crystal & symmetry & system & method & remark & result & lab value \\
\hline
2H delafossite copper aluminum oxide & - & neutral aluminum-on-copper antisite, under -2.4% of biaxial strain in the (0001) plane, 32-atom cell & LDA & - & calculated width of the largest electronic gap close to E$_F$ 0.733 eV; calculated electronic gap between occupied and empty levels 0.000 eV & - \\
Br$_3$Cs$_2$I$_3$Zr & R3m & neutral vacancy on the zirconium sublattice, 36-atom cell & PBE0 & - & calculated electronic gap between occupied and empty levels 2.181 eV; net spin magnetisation per cell 2 μ_B; largest local magnetic moment (spin contribution) 0.651 μ_B & - \\
CuRh & P$\bar{6}$m2 & (11$\bar{2}$0) surface plane, 5.3 Å film & LDA & - & calculated energy gap 0.00 eV & - \\
VMoCo3Ni & C2 & - & PBE & - & E$_{form}$ -0.05 eV per atom & - \\
zinc-blende aluminum nitride & - & - & HSE06 & - & calculated energy gap 4.56 eV & band gap = 5.4 eV (zincblende, 0 K) \\
AlAsBSb & R3m & (11$\bar{2}$0) surface plane, 3.9 Å film & LDA & - & E$_{vac}$ − E$_{CBM}$ 4.18 eV & - \\
Mo2C & Pbcn & (010) surface, 12.1 Å film & PBE & - & electronic density of states near the Fermi level (within about 0.2 eV) 0.639 states/eV per atom & - \\
orthorhombic platinum silicide & Pnma & (001) surface plane, 5.9 Å film & PBEsol & - & surface energy per unit area 1.70 J/m2 & - \\
blue gold (AuIn$_2$) & - & silver substitutional on gold, 25% Ag & PBE & - & electronic density of states near the Fermi level (within about 0.4 eV) 0.373 states/eV per atom & - \\
Ba$_2$STe & P4/mmm & - & PBEsol & - & ρ 4.852 g/cm3; nearest-neighbor distance averaged over all atoms 3.336 angstrom; mean separation ⟨d⟩ between sulfur and its 6 closest neighbors 3.337 angstrom; mean separation ⟨d⟩ between tellurium and its 6 closest neighbors 3.337 angstrom & - \\
TaW & - & (010) film, about 12 Å thick ({110} on the underlying cubic axes), with Ti for the outermost Ta & PBE & - & electronic density of states near the Fermi level (within about 0.2 eV) 1.192 states/eV per atom; spin polarisation of the electronic states near the Fermi level -1.15 %; largest local magnetic moment (spin contribution) 0.078 μ_B & - \\
Mg$_3$S$_2$Se$_4$Zn$_3$ & P$\bar{4}$m2 & iron substitutional on zinc (next to 2 S and 2 Se), 16.7% Fe & PBEsol & - & net spin magnetisation per cell 4 μ_B; largest local magnetic moment (spin contribution) 3.222 μ_B & - \\
CdPb$_3$Se$_2$Te$_2$ & R3m & - & AM05 & doubtful: it includes the strain energy of another functional's geometry & E$_{form}$ -0.42 eV per atom & - \\
MnP-type palladium monosilicide & - & (001) surface plane, 12.3 Å film & PBE & - & work function Φ 4.58 eV & - \\
BiSbSeTe$_2$ & - & sheet & PBE & - & a-axis lattice constant 4.290 angstrom; b lattice parameter 7.441 angstrom; thickness t measured between outermost atomic centres 7.396 angstrom & - \\
AlGa$_5$P$_6$ & P1 & - & RPBE & - & calculated width of the largest electronic gap close to E$_F$ 1.764 eV; calculated electronic gap between occupied and empty levels 1.764 eV & - \\